Calculated properties

| formula | symmetry | functional | enthalpy of formation [eV per atom] |
|---|---|---|---|
| Hf3MoZn2 | Cmmm, #65 | r2SCAN | -0.2 |